According to r2SCAN+rVV10, the reaction N-H* + MoCl5 → N-MoCl4* + HCl on AlN(0001) with θ(NH2) = 0.75 and θ(NH3) = 0.25 per top-layer Al atom (in-plane cell area 1.00 nm²) (remark: this method missed its lab check on barriers; a lower path may exist; a proton moves first, over the path's highest saddle; the polar slab has an unscreened field) has a transition-state energy of a proton's move on adsorption (relative to the separated reactants) of -0.19 eV. At the optB88-vdW//r2SCAN+rVV10 level, the reaction O-H* + MoF6 → O-MoF5* + HF on a-Ta2O5 slab with 4.7 surface OH per nm² (in-plane cell area 1.27 nm²) (remark: r2SCAN+rVV10 missed its lab check on barriers; a lower path may exist; a proton moves first, over the path's highest saddle; one patch of a glass that a learned potential made; the slab has a lower form) shows a transition-state energy of a proton's move on adsorption (relative to the separated reactants) of -0.72 eV.